Computed values

## Mo2TiSiC4 (P3m1)
PBEsol results
density of states within about 0.2 eV of the Fermi level: 0.246 states/eV per atom
shear modulus (Hill average): 54.37 GPa
Young's modulus (Hill average): 150.1 GPa
elastic constant C11: 298.7 GPa
elastic constant C12: 192.2 GPa
elastic constant C13: 176.6 GPa

## Bi4PbSnCd2 (I-4)
MS-B86bl results
volume: 39 Å³/atom

## InSrGeH (P3m1)
LDA results
energy of formation: -0.5 eV/atom

## Li4SrSb2 (R-3m)
SCAN+rVV10 results
volume: 23 Å³/atom

## GaTi5 (Cmmm), +3% uniaxial strain along [001], other dimensions held
PBEsol results
remark: without LO-TO splitting
top optical phonon: 247 cm-1

## Pt6YB2 (P6/mmm)
r2SCAN results
energy of formation: -0.8 eV/atom

## ordered In0.25Ga0.75P0.25Sb0.75 (P3m1), +1% uniaxial strain along [0001]
PBEsol results
volume: 28 Å³/atom

## TaGaSrSe5 (C2/c)
PBEsol results
lowest optical phonon at the zone centre (negative if imaginary): -93.94 cm⁻¹

## CrMoV2 (F-43m)
PBEsol results
density of states within about 0.2 eV of the Fermi level: 0.880 states/eV per atom
mean Fermi velocity: 4.959 10⁵ m/s

## PtTiO4 (I41md)
PBEsol results
calculated smallest direct gap: 0.668 eV

## WCo3Al2 (P4/mmm)
HSE12s results
calculated band gap: 0.0 eV

## beryllium sulfide (BeS) (P-3m1)
PET-MAD-S 1.6+D3(BJ) (machine-learned potential) results
volume: 16 Å³/atom